Computed values

With binary-encounter-Bethe (BEB) theory on Hartree-Fock orbitals with an ωB97M-V threshold, we obtain for gaseous Ir(C5Me5)(cod) (name: (1,5-cyclooctadiene)(pentamethylcyclopentadienyl)iridium) (remark: not checked against measurements; Hartree-Fock's electronic state may differ from DFT's) an electron-impact total ionization cross section (TICS) at 8 eV of 0.429 Å², an electron-impact total ionization cross section (TICS) at 10 eV of 1.47 Å², an electron-impact total ionization cross section (TICS) at 12 eV of 3.54 Å², an electron-impact total ionization cross section (TICS) at 15 eV of 7.93 Å², an electron-impact total ionization cross section (TICS) at 20 eV of 18.3 Å² and an electron-impact total ionization cross section (TICS) at 30 eV of 33.7 Å².
With binary-encounter-Bethe (BEB) theory on Hartree-Fock orbitals with an ωB97M-V threshold, we obtain for gaseous Mn(CO)3 (name: tricarbonylmanganese) (remark: not checked against measurements; Hartree-Fock's electronic state may differ from DFT's) an electron-impact total ionization cross section (TICS) at 8 eV of 0.207 Å², an electron-impact total ionization cross section (TICS) at 10 eV of 0.685 Å², an electron-impact total ionization cross section (TICS) at 12 eV of 1.10 Å², an electron-impact total ionization cross section (TICS) at 15 eV of 1.64 Å², an electron-impact total ionization cross section (TICS) at 20 eV of 3.06 Å² and an electron-impact total ionization cross section (TICS) at 30 eV of 6.25 Å².
With binary-encounter-Bethe (BEB) theory on Hartree-Fock orbitals with an ωB97M-V threshold, we obtain for gaseous Cr(PF3) (name: (trifluorophosphine)chromium) (remark: not checked against measurements; Hartree-Fock's electronic state may differ from DFT's) an electron-impact total ionization cross section (TICS) at 8 eV of 0.766 Å², an electron-impact total ionization cross section (TICS) at 10 eV of 1.42 Å², an electron-impact total ionization cross section (TICS) at 12 eV of 2.11 Å², an electron-impact total ionization cross section (TICS) at 15 eV of 2.97 Å², an electron-impact total ionization cross section (TICS) at 20 eV of 4.12 Å² and an electron-impact total ionization cross section (TICS) at 30 eV of 6.25 Å².
Calculations on gaseous AlH(OEt) (name: ethoxohydridoaluminium) with binary-encounter-Bethe (BEB) theory on Hartree-Fock orbitals with an ωB97M-V threshold (remark: not checked against measurements) yield an electron-impact total ionization cross section (TICS) at 8 eV of 0.0965 Å², an electron-impact total ionization cross section (TICS) at 10 eV of 0.515 Å², an electron-impact total ionization cross section (TICS) at 12 eV of 0.875 Å², an electron-impact total ionization cross section (TICS) at 15 eV of 1.93 Å², an electron-impact total ionization cross section (TICS) at 20 eV of 4.18 Å² and an electron-impact total ionization cross section (TICS) at 30 eV of 7.38 Å².
With binary-encounter-Bethe (BEB) theory on Hartree-Fock orbitals with an ωB97M-V threshold, we obtain for gaseous BMeCl (name: chloro(methyl)boron) (remark: not checked against measurements) an electron-impact total ionization cross section (TICS) at 8 eV of 0.0121 Å², an electron-impact total ionization cross section (TICS) at 10 eV of 0.277 Å², an electron-impact total ionization cross section (TICS) at 12 eV of 0.519 Å², an electron-impact total ionization cross section (TICS) at 15 eV of 1.15 Å², an electron-impact total ionization cross section (TICS) at 20 eV of 3.00 Å² and an electron-impact total ionization cross section (TICS) at 30 eV of 5.60 Å².
Calculations on gaseous CH2Ph (name: benzyl radical) with binary-encounter-Bethe (BEB) theory on Hartree-Fock orbitals with an ωB97M-V threshold (remark: not checked against measurements) yield an electron-impact total ionization cross section (TICS) at 8 eV of 0.114 Å², an electron-impact total ionization cross section (TICS) at 10 eV of 0.423 Å², an electron-impact total ionization cross section (TICS) at 12 eV of 1.11 Å², an electron-impact total ionization cross section (TICS) at 15 eV of 2.43 Å², an electron-impact total ionization cross section (TICS) at 20 eV of 5.39 Å² and an electron-impact total ionization cross section (TICS) at 30 eV of 10.0 Å².
Calculations on gaseous ZrCpBr2 (name: dibromo(cyclopentadienyl)zirconium) with binary-encounter-Bethe (BEB) theory on Hartree-Fock orbitals with an ωB97M-V threshold (remark: not checked against measurements; Hartree-Fock's electronic state may differ from DFT's) yield an electron-impact total ionization cross section (TICS) at 8 eV of 0.161 Å², an electron-impact total ionization cross section (TICS) at 10 eV of 0.496 Å², an electron-impact total ionization cross section (TICS) at 12 eV of 1.70 Å², an electron-impact total ionization cross section (TICS) at 15 eV of 4.95 Å², an electron-impact total ionization cross section (TICS) at 20 eV of 10.1 Å² and an electron-impact total ionization cross section (TICS) at 30 eV of 16.7 Å².
Calculations on gaseous Nb(NH2)3 (name: triamidoniobium) with binary-encounter-Bethe (BEB) theory on Hartree-Fock orbitals with an ωB97M-V threshold (remark: not checked against measurements; Hartree-Fock's electronic state may differ from DFT's) yield an electron-impact total ionization cross section (TICS) at 8 eV of 0.262 Å², an electron-impact total ionization cross section (TICS) at 10 eV of 0.714 Å², an electron-impact total ionization cross section (TICS) at 12 eV of 1.62 Å², an electron-impact total ionization cross section (TICS) at 15 eV of 3.17 Å², an electron-impact total ionization cross section (TICS) at 20 eV of 5.95 Å² and an electron-impact total ionization cross section (TICS) at 30 eV of 9.66 Å².
Calculations on gaseous MgCp (name: (cyclopentadienyl)magnesium) with binary-encounter-Bethe (BEB) theory on Hartree-Fock orbitals with an ωB97M-V threshold (remark: not checked against measurements) yield an electron-impact total ionization cross section (TICS) at 8 eV of 0.565 Å², an electron-impact total ionization cross section (TICS) at 10 eV of 1.76 Å², an electron-impact total ionization cross section (TICS) at 12 eV of 3.07 Å², an electron-impact total ionization cross section (TICS) at 15 eV of 4.65 Å², an electron-impact total ionization cross section (TICS) at 20 eV of 7.47 Å² and an electron-impact total ionization cross section (TICS) at 30 eV of 11.2 Å².
Calculations on gaseous Sn(NMe2) (name: (dimethylamido)tin) with binary-encounter-Bethe (BEB) theory on Hartree-Fock orbitals with an ωB97M-V threshold (remark: not checked against measurements) yield an electron-impact total ionization cross section (TICS) at 8 eV of 0.631 Å², an electron-impact total ionization cross section (TICS) at 10 eV of 1.41 Å², an electron-impact total ionization cross section (TICS) at 12 eV of 2.45 Å², an electron-impact total ionization cross section (TICS) at 15 eV of 3.89 Å², an electron-impact total ionization cross section (TICS) at 20 eV of 6.53 Å² and an electron-impact total ionization cross section (TICS) at 30 eV of 9.98 Å².
With binary-encounter-Bethe (BEB) theory on Hartree-Fock orbitals with an ωB97M-V threshold, we obtain for gaseous SiMe(NC4H8) (name: methyl(pyrrolidino)silicon) (remark: not checked against measurements) an electron-impact total ionization cross section (TICS) at 8 eV of 0.0358 Å², an electron-impact total ionization cross section (TICS) at 10 eV of 0.714 Å², an electron-impact total ionization cross section (TICS) at 12 eV of 1.56 Å², an electron-impact total ionization cross section (TICS) at 15 eV of 3.22 Å², an electron-impact total ionization cross section (TICS) at 20 eV of 7.17 Å² and an electron-impact total ionization cross section (TICS) at 30 eV of 12.9 Å².
Calculations on gaseous SiH2(NEtMe) (name: (ethylmethylamido)dihydridosilicon) with binary-encounter-Bethe (BEB) theory on Hartree-Fock orbitals with an ωB97M-V threshold (remark: not checked against measurements) yield an electron-impact total ionization cross section (TICS) at 8 eV of 0.206 Å², an electron-impact total ionization cross section (TICS) at 10 eV of 0.599 Å², an electron-impact total ionization cross section (TICS) at 12 eV of 1.09 Å², an electron-impact total ionization cross section (TICS) at 15 eV of 2.29 Å², an electron-impact total ionization cross section (TICS) at 20 eV of 5.35 Å² and an electron-impact total ionization cross section (TICS) at 30 eV of 9.96 Å².